Computed values

optB88-vdW run on AlZrAu₂ (#123) (remark: doubtful: it includes the strain energy of another functional's geometry) finished: formation energy from the elements = -0.5 eV/atom
PBEsol+D3 run on ordered SrZn₀.₅Cd₀.₅OTe (#8) (remark: doubtful: it includes the strain energy of another functional's geometry) finished: formation energy from the elements = -1.5 eV/atom
DFT (LDA) run on ordered Rb₀.₅K₀.₅Br (#225) finished: formation energy from the elements = -2.0 eV/atom
PET-OMat-S (machine-learned potential) run on Pt2Mo-type Ni₂Mo finished: formation energy from the elements = -0.1 eV/atom